Calculated properties

When an In atom (bonded to 6 O; 4.00 Å from the defect) at an O vacancy holding one H (charge -1; as H on metal; the missing O was bonded to 1 In and 2 Ga; nearest metals Ga at 1.8 Å, In at 2.1 Å, Ga at 2.4 Å, In at 3.0 Å and Ga at 3.6 Å) in a-In-Ga-O (cation ratio In:Ga = 1:2) is calculated with LAK on r2SCAN geometries (remark: such values missed their lab check, which had only other elements; a learned potential made the glass; it may ionize in a larger cell; metals trap two of the electrons, and in HSE06 such forms are almost never as stable as charge +1), the quadrupole coupling constant C_Q of ¹¹⁵In is -201 MHz.

When Zr on the Rh site in rhodium monosilicide [Pnma] is calculated with PBEsol on r2SCAN geometries (remark: not checked against measurements; may not be converged with the cell's size), the defect formation energy of dissolved Zr, chemical potentials fixed by bulk Zr and bulk Rh is 1.73 eV.

When an In atom (bonded to 6 O; 3.62 Å from the defect) at interstitial H (charge -1; as H on metal; nearest metals In at 1.7 Å, Zn at 1.8 Å, In at 2.1 Å, In at 3.3 Å and In at 3.4 Å) in a-In-Zn-O (cation ratio In:Zn = 2:1) is calculated with r²SCAN (remark: not checked against measurements; a learned potential made the glass; usually not the lowest form at this charge; without the cell's charged background, about 0.2 eV higher per unit of positive charge; with the core hole its sign may differ), the initial-state contribution to the In 1s binding energy shift from the average over In atoms in the defect-free film is -0.40 eV and the In 1s BE shift (initial state only, same atom, defective minus pristine) is -0.15 eV.

When Al on the Y site complexed with Al on the Y site in C-type yttrium(III) oxide (charge +1, spin 1/2, on the Y site with 6 O at a mean 2.28 Å and the Y site with 6 O at a mean 2.28 Å, about C1 symmetry, nucleus: Y with 6 O at 2.21 to 2.50 Å, 2.5 Å from the atom with the most spin, mean of 2 alike) is calculated with HSE06 (remark: a lower, rearranged state exists), the spin-up minus spin-down electron count in the atom's Voronoi cell is -0.005 electrons, the s-projected spin magnetization within the atom's PAW sphere is -0.001 electrons, the p contribution to the site's PAW-sphere spin magnetisation is -0.004 electrons and the d-projected spin magnetization within the atom's PAW sphere is -0.004 electrons.

We ran r2SCAN+rVV10 on the band of the Hf-O stretch of OH bonded to Hf (one mode per cell) at the reacting site before the step O-H* + Si2Cl6 → O-Si(SiCl3)Cl2* + HCl (SiCl3 = trichlorosilyl) on hydroxylated monoclinic HfO2(-111), with 2.3 terminal OH and 2.3 bridging OH per nm² (1.3 nm² cell) (remark: not checked against measurements; less sure, as it couples to atoms that were held) and found that its IIR per cell (E ⊥ surface) is 26 km/mol.

When a Si dangling bond back-bonded to three O atoms near the interface of SiO2 on Si0.75Ge0.25(001) strained to Si (3.6 Å into the amorphous SiO2 from interface 2, total charge +1, reaction: Si-H → bare Si + H on a nearby anion) is calculated with HISS (remark: one path at one site in one model; a carrier stays in the bands, so the reacting atoms have another charge; the same calculation in HSE06 missed its lab check), the Ea (forward) is 4.08 eV, the activation energy of the reverse reaction is 1.33 eV and the EFS − EIS is 2.75 eV.

When an O atom (bonded to 3 Ga; 3.85 Å from the defect) at interstitial H (charge +1; as a hydroxyl; nearest metals Ga at 2.3 Å, Ga at 2.6 Å, Ga at 2.7 Å, Ga at 2.7 Å and Ga at 2.9 Å) in amorphous Ga2O3 is calculated with LAK on r2SCAN geometries (remark: such values missed their lab check; a learned potential made the glass), the C_Q(¹⁷O) is 5.51 MHz.

When the reaction TaI5(g) + 3/2 [AlI3]2(g) + 7 H2(g) → Al3Ta(s) + 14 HI(g) is calculated with r2SCAN+rVV10//rev-vdW-DF2 (remark: this method missed its lab check, putting depositions too far uphill), the electronic energy of reaction is 12.30 eV, the free energy of reaction, ΔGr, at 200 °C and a partial pressure of 1 bar for each gas is 8.64 eV, the free energy of reaction, ΔGr, at 300 °C and a partial pressure of 1 bar for each gas is 7.98 eV and the free energy of reaction, ΔGr, at 400 °C and a partial pressure of 1 bar for each gas is 7.32 eV.

We ran LDA on r2SCAN+rVV10 geometries on a shorted capacitor of tetragonal (P42/nmc) ZrO2 (100) between O-ended IrO2(100) electrodes (8 cation planes thick, clamped to the polar phase's lattice, pseudocubic indices, fourfold axis in the plane along the polar phase's long axis, rutile IrO2 strained to fit the film, single domain) (remark: not checked against measurements) and found that its out-of-plane electric field strength in the film is 0.0 MV/cm.

We ran harmonic transition-state theory on RPBE//rev-vdW-DF2 on the reaction Ta(cyclo[CCHCHCHCH])(Cp)* → Ta(Cp)* + cyclo[CCHCHCHCH]* on N-terminated ε-TaN(10-11) (remark: a much lower path may exist) and found that its log10 of the reverse rate coefficient in s⁻¹ per surface site at 300 °C, for unit coverages of the reacting species is 1.8.

When a surface Ga atom (bonded to 3 As, and to N of the adsorbate; 0.6 Å below the adsorbate-free surface's top heavy atom) beside intact adsorbed aniline on bare (110) face of In0.5Ga0.5As (θ = 0.69 nm⁻²) is calculated with r2SCAN ΔSCF on r2SCAN+rVV10 geometries (remark: its lab check passed, but had no case like this; the alloy is an ordered stand-in; its calibration, in a metal, may not carry over), the Ga 2p3/2 binding energy (referenced to the vacuum level of the adsorbate-free surface, calibrated to one measured line) is 1121.87 eV.

When an O atom (neighbours Ga at 1.83 Å (which has 4 O), In at 2.11 Å (5 O), Zn at 2.18 Å (4 O), In at 2.33 Å (6 O); 1.65 Å from the defect) at an O vacancy (charge +2; the missing O was bonded to 1 In, 2 Ga and 1 Zn; nearest metals Zn at 2.2 Å, Ga at 2.3 Å, Ga at 2.4 Å, In at 2.5 Å and Zn at 3.4 Å) in amorphous In-Ga-Zn oxide (In:Ga:Zn = 3:1:2) (1 eV broadening, energy scale calibrated to ZnO's measured peak) is calculated with r2SCAN with half a core hole (remark: not checked against measurements; a learned potential made the glass), the O K-edge XANES peak height (absolute cross section, peak 1 of 3) is 1.07 Mb, the O K-edge absorption cross section at the 2nd of 3 peaks is 1.28 Mb and the photoabsorption cross-section σ at the 3rd of 3 O K-edge peaks is 0.53 Mb.

We ran optB86b-vdW on r2SCAN geometries on Li_{i} migration in nickel disilicide [Fm-3m] (remark: not checked against measurements) and found that its migration barrier in all three dimensions is 2.26 eV and its transition-state solution energy of Li, highest saddle, vs. elemental bulk Li is 2.72 eV.

We ran optB86b-vdW on r2SCAN geometries on vacancy-mediated Ir diffusion in RuTi [Pm-3m] (Ru-site substitutional–vacancy pair, vacancy also on the Ru site) (remark: the same calculation in r2SCAN missed its lab check; an upper bound) and found that its Ea for diffusion at constant cv is 4.31 eV.

We ran PW6B95-D3(BJ)//ωB97X-D3(BJ) on the gas-phase oxidative addition of CH3OH to IrH(PF3)3 to form IrH2(CH3O)(PF3)3 (remark: the same calculation in ωB97M-V missed its lab check on activation energies; the saddle lies below the product; strong spin-orbit coupling is left out) and found that its ΔH‡ (298 K, singlet path, vs. separated reactants) is 99.7 kJ mol⁻¹.

We ran PBEsol + Landauer transport on the Ti-terminated C49 TiSi2(010) / 7 atomic planes of Ta-terminated rock-salt TaN(111) / Ti-terminated C49 TiSi2(010) junction (stacking sequence from the bottom, 8:12:8 surface-cell match, coherency strain at most 2.9%, relative azimuthal rotation of close-packed rows between neighbours 11° then 11°) (remark: the same calculation in r2SCAN missed its lab check on sharp joins of pure metals; an idealized interface; may not be converged) and found that its RA is 13.8 fΩ m², its mean probability of electron backscattering at the interface is 76.2 % and its area-normalised Landauer conductance, G/A is 0.05535 ×10¹⁵ S/m².

We ran rev-vdW-DF2 on the Br_Ni defect at a site 3.4 Å under the (100) surface of ferromagnetically ordered Ni and found that its height h of Br above the top atoms of the bare surface is -3.42 Å, its Br displacement from the ideal lattice site is 0.03 Å, its d_min(Br–Ni) is 2.51 Å, its Br Bader charge is -0.27 e, its net change in the slab magnetic moment is -1.5 Bohr magnetons and its maximum host-atom displacement is 0.17 Å.

We ran PBEsol on non-crystalline Ru36Ta24N40 (amorphized by a melt-quench cycle) (remark: its elements have begun to separate, so it may depend on the cell's size; a learned potential made the glass) and found that its electronic density of states at the Fermi energy is 0.49 states/(eV atom).

We ran r²SCAN on V-doped SiGe (F-43m, 7.3×10²⁰ cm⁻³, 3.12% of Si sites substituted) (ordered alloy supercell, periodic charge-neutral doping, pristine r2SCAN lattice constants, SOC not included) (remark: not checked against measurements) and found that its E_VBM − EF of the pure host at equal hole concentration with a homogeneous compensating background charge is 0.295 eV.

When Cu migration by the vacancy mechanism in ZrSi2 [Cmcm] (on Si's site, paired with a vacancy of Si, axes c < a < b) is calculated with optB86b-vdW on r2SCAN geometries (remark: not checked against measurements; activation energies built on it missed their lab check), the energy barrier for migration parallel to [001] is 1.13 eV, the upper bound on Em for in-plane migration in (010) is 1.19 eV, the upper bound on the barrier to 3D long-range migration, Em is 1.90 eV and the highest transition-state energy among the impurity hops, referenced to the ground-state impurity–vacancy complex is 1.13 eV.

When Ru at the Σ9 (114)[1-10] symmetric tilt grain boundary in fcc Ir (0.8 solute atoms per nm²) is calculated with RPBE (remark: the same calculation in r2SCAN missed its lab check; a lower structure may exist; the solute's site lies off the boundary plane), the energy change on moving the solute from its most stable bulk Ir site to the most stable segregation site (negative if bound) is 0.00 eV.

When an In atom (bonded to 4 O; 3.92 Å from the defect) at an O vacancy holding one H (charge +1; as H on metal; the missing O was bonded to 4 In; nearest metals In at 2.0 Å, In at 2.3 Å, In at 2.5 Å, In at 2.9 Å and Zn at 3.4 Å) in a-In-Zn-O (cation ratio In:Zn = 5:1) is calculated with LAK on r2SCAN geometries (remark: such values missed their lab check, which had only other elements; a learned potential made the glass), the quadrupole coupling constant C_Q of ¹¹⁵In is 355 MHz.

When an O atom (bonded to 1 H at 0.96 Å, 1 Si at 1.67 Å and 1 Hf at 2.30 Å; bonded to the added H; 0.9 Å into the amorphous SiO2 from the interface) at interstitial H (charge +1; 1.4 Å into the amorphous SiO2 from the interface) in a stack of orthorhombic HfO2(100) on amorphous SiO2 is calculated with HSE06 ΔSCF (remark: atoms' shifts narrowly missed their lab check; one small model of the interface), the ΔEB(O 1s) relative to the same atom in the defect-free system is 3.48 eV.

We ran HSE06 on r2SCAN geometries on GaN (hexagonal, P63mc) with 6.25% Zr occupancy on the Ga site (2.7×10²¹ cm⁻³) (without spin-orbit coupling, periodic arrangement of neutral dopant atoms, undoped bulk r2SCAN cell dimensions) (remark: not checked against measurements; dopant states pin the Fermi level, so the carrier count is an estimate) and found that its centroid of the lowest majority-spin Zr d-derived conduction-band level above the VBM is 4.96 eV, its onset of the lowest majority-spin Zr d-derived states in the conduction band above the VBM is 4.63 eV, its top of the lowest zirconium d level, majority spin, in the conduction band, above the valence band edge is 5.24 eV, its occupancy of the lowest majority-spin Zr d level in the conduction band is 18 % and its share on Zr of the lowest majority-spin Zr d level in the conduction band is 60 %.

We ran B2GP-PLYP-D3(BJ)//ωB97X-D3(BJ) on the gas-phase dissociative ionization e⁻ + YH(NMe2)2 → YH(NMe2) + NMe2⁺ (rearranged) + 2 e⁻ (remark: not checked against measurements) and found that its thermodynamic threshold (T = 0 K) is 9.46 eV.

When Ag on the Zn site in zinc blende ZnS [F-43m] (total magnetic moment 1 μB for q = 0 and 0 μB for q = -1) is calculated with DD-r2SCAN (remark: from an extrapolated curve; such barriers missed their lab check, and real ones can be far lower), the classical hole capture barrier at charge -1 from the configuration coordinate diagram is 0.41 eV.

We ran rev-vdW-DF2 on a single Pt adatom on bare wurtzite ZnO(10-10) (remark: the same calculation in r2SCAN+rVV10 missed its lab check on metal adatoms; the adatom is metastable, as it's lower once it enters or rearranges the surface) and found that its adatom binding energy relative to the free atom (negative = bound) is -3.018 eV.

When the first-order saddle point on the gas-phase ligand-exchange pathway from IrCl3 + SiH(CH3)3 to IrHCl2 + SiCl(CH3)3 (step 2 of 2 along the triplet reaction coordinate) is calculated with ωB97X-D3(BJ), the imaginary frequency magnitude is 146 cm-1, the Ir···Si separation in the additional bonding contact between the reactants is 2.68 Å, the Ir-Si Mayer bond order (extra bond between the reactants) is 0.42, the sum of Hirshfeld atomic charges Σq over the fragment from reactant 1 is -0.23 e and the total spin population on the atoms of the first reactant is 1.97.

We ran r2SCAN+rVV10 on polar orthorhombic (Pca21) ZrO2 with Gd on 12.5% of the cation sites and compensating vacancies on 3.12% of the O sites (coherent with the (001) plane of the polar phase at -2% biaxial strain, in its own most stable orientation, one SQS supercell (Zr28Gd4O62)) (remark: not checked against measurements) and found that its short lattice constant of the pseudocubic cell is 5.008 Å, its intermediate edge length of the pseudocubic cell is 5.187 Å and its largest of the three pseudocubic cell lengths is 5.333 Å.

We ran PBEsol on rescaled r2SCAN geometries on S at a vacancy trap on the Ni sublattice of dinickel silicide [Pnma] (lowest-energy Ni site, S coordinated by 8 Ni, one Si atom moved from its own sublattice to the Ni sublattice) (remark: not checked against measurements; the small cell strains the interstitial, raising its energy; includes the vacancy's move to another kind of site) and found that its binding energy Eb between the vacancy and the S interstitial (zero-point vibrations omitted, positive if binding is favourable) is 2.49 eV and its S–vacancy binding energy (relative to interstitial S, positive for attraction, with r2SCAN ZPE correction) is 2.50 eV.

When Hf on the Mg site in magnesia [Fm-3m] (charge +1, spin 1/2, about D4h symmetry) is calculated with r2SCAN on HSE06 geometries, the spin population summed over all Hf atoms is 0.64 electrons, the spin population summed over all Mg atoms is 0.06 electrons and the spin population summed over all O atoms is 0.30 electrons.

We ran HSE06 on a dangling bond on twofold Si-coordinated N with H added near the Si3N4/Si(001) interface (0.6 Å from interface 1 on the Si side) (remark: one site in one model; shallow levels aren't counted; a lower structure may be missing) and found that its most stable charge state over the full Si bandgap is 0.00 e.